Computed values

Within r²SCAN, NaSb (space group #14) is found to have a calculated energy band gap of 0.70 eV. In experiments on NaSb (P21/c), the band gap is 0.8 eV (monoclinic, approximate).